Calculated properties

transition-state theory on r2SCAN+rVV10 predicts that the reaction O-SiH(NMe2)2* + NH2 → O-Si(NMe2)2* + NH3 (hydrogen abstraction by a radical; following O-H* + SiH(NMe2)3 → O-SiH(NMe2)2* + HNMe2; the grafted Si is bonded to one O of the surface) on α-cristobalite SiO2(101) with a single-silanol density of 4.9 nm⁻² (periodic cell with a 1.63 nm² cross section) (remark: not checked against measurements; depends by tenths of an eV on whether the radical is hydrogen-bonded; depends on whether the radical takes a hydrogen bond) has a log10 of the rate of crossing the barrier in s⁻¹ (from the gas at 1 Torr, per free site, 200 °C) of 5.0, a log10 of the rate of crossing the barrier in s⁻¹ (from the gas at 1 Torr, per free site, 300 °C) of 4.6 and a log10 of the rate of crossing the barrier in s⁻¹ (from the gas at 1 Torr, per free site, 400 °C) of 4.3.
transition-state theory on ωB97M-V//r2SCAN+rVV10 with a CCSD(T) cluster correction predicts that the reaction AsH3(g) + H* → AsH2* + H2(g) (exchange with a surface group; the two bonds swap partners) at a surface Si atom at a step's edge on H-terminated Si(001)-(2×1) with nonrebonded SB steps (4.73 nm² slab cell) (remark: not checked against measurements) has a log10 of the rate of crossing the barrier in s⁻¹ (from the gas at 1 Torr, per free site, 400 °C) of -13.1, a log10 of the rate of crossing the barrier in s⁻¹ (from the gas at 1 Torr, per free site, 600 °C) of -9.4, a log10 of the rate of crossing the barrier in s⁻¹ (from the gas at 1 Torr, per free site, 800 °C) of -7.0, a log10 of the rate of crossing the barrier in s⁻¹ (from the gas at 1 Torr, per free site, 1000 °C) of -5.3, a log10 of the rate constant of crossing the barrier in s⁻¹ (from the adsorbed state, 400 °C) of -5.4 and a log10 of the rate constant of crossing the barrier in s⁻¹ (from the adsorbed state, 600 °C) of -1.5.